First-principles data

Task: estimate the r2SCAN meta-GGA result for a (01-12)-oriented surface of rhombohedral aluminum tungsten oxide (Al<sub>6</sub>WO<sub>12</sub>) (R32).
Answer: specific surface energy 1.89 J/m²

Q: What does r²SCAN+rVV10 give for NiSnTe3 (R-3)?
A: The density is 6.90 g cm⁻³, the E<sub>hull</sub> (compound itself excluded from the hull) is 164 meV/atom, the E<sub>coh</sub> is 3.27 eV per atom and the electronic density of states at the Fermi level N(E<sub>F</sub>) is 0.62 per eV per atom.

Task: estimate the r²SCAN+rVV10 result for trigonal silver gallium tin oxide (AgGaSnO<sub>2</sub>) (P-3m1).
Answer: ΔE<sub>f</sub> -1.17 eV per atom

Task: estimate the r2SCAN meta-GGA result for the cubic Zn<sub>2</sub>Co<sub>3</sub>ReAsS<sub>7</sub>(110) surface (P-43m) (without spin polarization) (remark: may be polar).
Answer: specific surface energy 1.00 J/m²

Task: estimate the r²SCAN+U result for trigonal sodium manganese oxide (Na<sub>2</sub>Mn<sub>3</sub>O<sub>4</sub>) (P-3m1).
Answer: magnetisation with non-collinear order allowed 0.00 T and resultant moment per magnetic site with spin orientations relaxed 0.00 μB

Q: What does r²SCAN+rVV10 give for trigonal magnesium chromium arsenide (Mg<sub>5</sub>CrAs<sub>4</sub>) (P-3m1)?
A: The magnetic moment is 0.08 Bohr magnetons per atom.

Task: estimate the r2SCAN meta-GGA result for a (01-15)-oriented surface of rhombohedral vanadium tungsten germanide (V<sub>8</sub>WGe) (R-3m).
Answer: specific surface energy 2.56 J/m²

Q: What does r²SCAN+U give for monoclinic FeVSiO<sub>5</sub> (C2/c)?
A: The density is 3.97 g cm⁻³ and the E<sub>hull</sub> (compound itself excluded from the hull) is 18 meV/atom.

Q: What does r²SCAN+U give for brownmillerite Sr<sub>2</sub>Fe<sub>2</sub>O<sub>5</sub> (Ima2)?
A: The highest magnetic moment on any atom is 3.89 μB, the magnetic polarization J is 0.00 T and the energetic preference for ferromagnetism over the lowest-lying alternative ordering is -238 meV per magnetic atom.
In the lab, Sr2Fe2O5 (Pnma) shows an ordered moment of 4.5 μB (for Fe, 77 K).

Q: What does r²SCAN+rVV10 give for FeSi3P5 (P1)?
A: The ΔE<sub>f</sub> is -0.23 eV per atom.

Q: What does r²SCAN+rVV10 give for orthorhombic InAsSe<sub>3</sub> (Pmn2<sub>1</sub>) (orbitals: As In Se)?
A: The area-normalized exfoliation energy is 17.8 meV/Å^2, the As s-orbital character of the VBM in the freestanding monolayer is 0.00 %, the proportion of arsenic p states at the top of the valence band of a free-standing single layer is 0.00 %, the In s-orbital character of the VBM in the freestanding monolayer is 0.00 %, the proportion of indium p states at the top of the valence band of a free-standing single layer is 0.00 % and the Se s-orbital character of the VBM in the freestanding monolayer is 0.00 %.

Task: estimate the r²SCAN+rVV10 result for monoclinic Rh<sub>5</sub>As<sub>4</sub>P (P2<sub>1</sub>/c).
Answer: atomic volume 15.6 Å³ per atom

Task: estimate the r2SCAN meta-GGA result for tetragonal manganese silicide (Mn<sub>8</sub>Si) (I4/mmm).
Answer: magnetic moment 0.00 Bohr magnetons per atom

Task: estimate the r2SCAN meta-GGA result for the (102) surface of Zr4PtSi4 (P21/c).
Answer: vacuum work function 3.97 eV

Task: estimate the r2SCAN meta-GGA result for a (135)-oriented surface of orthorhombic aluminum tungsten nitride (Al<sub>2</sub>W<sub>3</sub>N<sub>6</sub>) (Cmcm) (remark: perhaps lowered by a distortion).
Answer: specific surface energy 2.32 J/m²

Q: What does r2SCAN meta-GGA give for rhombohedral lanthanum yttrium germanide (La<sub>5</sub>YGe<sub>4</sub>) (R3)?
A: The ΔE<sub>f</sub> is -0.89 eV per atom.

Task: estimate the HSE06 fit to orders result for cubic copper beryllium oxide (Cu<sub>2</sub>BeO<sub>4</sub>) (Fd-3m) (transition: Curie).
Answer: T<sub>C</sub>^MFA (HSE06 total-energy mapping) 405 K, Curie–Weiss temperature Θ<sub>CW</sub> from a spin-model fit to HSE06 energies of magnetic orders 405 K, magnon bandwidth W from a fit to HSE06 energies of magnetic configurations 184 meV and spin stiffness D (HSE06, fit to magnetic orderings) 22 meV Å²

Task: estimate the r²SCAN+rVV10 result for trigonal copper cobalt selenide (CuCo<sub>2</sub>Se<sub>3</sub>) (P-3m1).
Answer: highest magnetic moment on any atom 1.75 μB, magnetic polarization J 0.00 T and spin polarization ratio at the Fermi energy (absolute value) 0.00 %

Q: What does r2SCAN meta-GGA give for ScGe3N5 (Pbca)?
A: The atomic volume is 12.6 Å³ per atom.

Task: estimate the r²SCAN+rVV10 result for monoclinic GeTaWS<sub>7</sub> (P2/m).
Answer: atomic volume 20.7 Å³ per atom

Task: estimate the revTPSS result for orthorhombic ScNbFe<sub>2</sub>CoSi (Cmc2<sub>1</sub>).
Answer: atomic volume 13.1 Å³ per atom

Task: estimate the r²SCAN+U result for a (121)-oriented surface of orthorhombic manganese iron oxide (MnFe<sub>2</sub>O<sub>4</sub>) (Imma) (remark: may be polar).
Answer: specific surface energy 1.17 J/m²

Q: What does HSE06+D3 give for orthorhombic As<sub>2</sub>O<sub>3</sub> (Pnn2)?
A: The theoretical E<sub>g</sub> (direct) is 5.12 eV and the density is 4.15 g cm⁻³.
Experiment gives As2O3 (arsenolite, Fd-3m) a density of 3.869 g/cm³ (298 K, X-ray cell volume). Experiment gives As2O3 (monoclinic, P21/c) a band gap of 4.0 eV.

Task: estimate the r2SCAN meta-GGA result for the (111) surface of pyrochlore Lu2Ge2O7 (Fd-3m) (remark: may be polar).
Answer: specific surface energy 1.83 J/m²

Task: estimate the a photovoltaic cell's simulation (drift-diffusion, with HSE06's gap and AMSET on r²SCAN's bands) result for CdZn4Te5 (P21).
Answer: photovoltaic efficiency η under lamplight 28.1 %, FF under lamp light 78 %, short-circuit current per unit incident power under lamp illumination 396 mA/W and V<sub>oc</sub> under lamp light 0.91 V

Q: What does r2SCAN meta-GGA give for Ba2CaY2C3 (P63/mmc)?
A: The ΔE<sub>f</sub> is -0.05 eV per atom.

Task: estimate the r2SCAN meta-GGA result for monoclinic copper mercury oxide (Cu<sub>2</sub>HgO<sub>3</sub>) (C2/c).
Answer: magnetic moment 0.00 Bohr magnetons per atom

Q: What does r2SCAN meta-GGA give for Cu4FeS4 (I-42m)?
A: The shear modulus G is 35 GPa and the modulus of elasticity is 92 GPa.

Task: estimate the r2SCAN meta-GGA result for Zr3PtB3 (P2/m).
Answer: ΔE<sub>f</sub> -0.94 eV per atom

Task: estimate the r2SCAN meta-GGA result for K2Ba3Nb2Re2O13 (Amm2).
Answer: ΔE<sub>f</sub> -2.62 eV per atom

Task: estimate the r2SCAN meta-GGA result for the orthorhombic Ti<sub>2</sub>BC(101) surface (Cmcm).
Answer: vacuum work function 4.18 eV

Task: estimate the r2SCAN meta-GGA result for hexagonal titanium vanadium chromium antimonide (TiVCrSb<sub>3</sub>) (P-6c2).
Answer: shear modulus G 47 GPa and modulus of elasticity 118 GPa